compound	space group	system	method	remark	result
VNi3P3	C2/m	-	r2SCAN+rVV10	-	density 6.23 g/cm³; energy above competing phases 49 meV/atom; cohesive energy 4.93 eV/atom; states at Fermi level 0.32 per eV per atom
CrN2	P-6m2	-	DFT (r2SCAN)	-	energy of formation -0.33 eV/atom
TiTa4Se5S3	P63mc	-	r2SCAN+rVV10	the magnetic order is undecided	net moment 0.00 μB/atom
Ba3La2Sb4	P21/c	-	DFT (r2SCAN)	-	volume 38.3 Å³/atom
SrNbSe3	Pnma	bands: r2scan, kelvin: 600	r2SCAN+DMFT on the frontier bands at 600 K	-	instantaneous local moment along one axis by DMFT on the frontier bands 1 μB
NiFeAl2S5	P63mc	-	r2SCAN+rVV10	the magnetic order is undecided	net moment 0.22 μB/atom
BiRuF7	Pnnm	spin-unpolarized	r2SCAN+rVV10	-	density 5.93 g/cm³; cohesive energy 3.86 eV/atom; states at Fermi level 1.137 per eV per atom
CaPt3O6	Cmmm	-	AFQMC on cohesion (against r2SCAN)	-	correction by AFQMC to the cohesive energy -0.05 eV per atom
In4Hf3O12	R3	-	DFT (r2SCAN)	-	bulk modulus 198 GPa
CrPt2	I4/mmm	-	DFT (r2SCAN)	-	net moment 0.00 μB/atom
V11Mn8Al5	P4/nmm	-	DFT (r2SCAN)	-	net moment 0.51 μB/atom
RhSbTeO6	P21	-	r2SCAN+rVV10	-	calculated least direct gap 0.65 eV